At the AM05 level, a neutral Te-on-Zn antisite (next to 2 S and 2 Te) in Zn3STe2 [C222] (24-atom cell, from the pure elements) (remark: doubtful: it includes the strain energy of another functional's geometry) shows a formation enthalpy of 1.8 eV.
According to GGA-PBEsol, zinc substituting for cadmium (Zn_Cd) in Cs3CdBr5 [I4/mcm, No. 140] (1 in every 4 substituted) has a substitutional energy of -0.3 eV.
According to GGA-PBEsol, PdAuIn2 [P-3m1] has a DOS within ~0.2 eV of EF of 0.406 states/eV per atom, an average Fermi velocity of 9.435 10⁵ m/s, a Hill-averaged shear modulus GH of 15.50 GPa, an E_Hill of 44.21 GPa, a C11 of 104.7 GPa and a C12 of 99.66 GPa.
According to LDA, Ge substituting for Ga in Ag6ZnGa [P4/mmm] (1 in 4) (remark: doubtful: it includes the strain energy of another functional's geometry) has a substitutional energy of 0.6 eV.
According to HSE, NaInSe2 [R-3m, No. 166] has an electron band mass of 0.34 m₀.
At the HSEsol level, sodium substituting for lithium (Na_Li) in Li2NbVSe4 [P-6m2, No. 187] (1 in every 8 substituted) shows a calculated largest gap near EF of 0.542 eV and a calculated ε(lowest unoccupied) − ε(highest occupied) of 0.542 eV.
At the r²SCAN level, Ru3Co3Ni2Al4 [P2/m, No. 10] (remark: doubtful) shows a volume per atom of 12 A^3/atom.
At the GGA-PBEsol level, the neutral indium vacancy (V_In) (10-fold site) in SrIr2In9 [P6/mmm, No. 191] (36-atom simulation cell, with respect to the elemental phases) shows a formation enthalpy of 0.9 eV.
At the GGA-PBEsol level, the (110) surface of Sc3TiIr4 [P4/mmm] (10.9 Å film) shows a workfunction of 4.2 eV.
At the rev-vdW-DF2 level, a (100)-oriented surface of CaAg2SiSe4 [I222, No. 23] (3.5 Å thin film) shows a valence band maximum below the vacuum level of 5.9 eV.
According to PBEsol+DMFT, ZrNi4P2 [P42/mnm, No. 136] has a max. long-lived d moment (PM state) of 0.071 μB and a max. instantaneous d moment of 0.995 μB.
At the HSE level, a (110)-oriented surface of Hf4TiN5 [I4/m, No. 87] (5.0 Å thin film) shows a calculated electronic band gap of 0.0 eV.